MgCd$_7$Te$_8$ (space group F$\bar{4}$3m, cubic), (110) slab / r2SCAN meta-GGA (remark: on the MgCd3Te4 side of (110), next to Cd, Mg and Te) / r²SCAN co-adsorption energy of adjacent H$_2$ fragments: 0.97 eV
MnWO4 (space group P2/c), (010) surface / r2SCAN meta-GGA (remark: on (010), next to O and W) / r²SCAN co-adsorption energy of adjacent H$_2$ fragments: 1.32 eV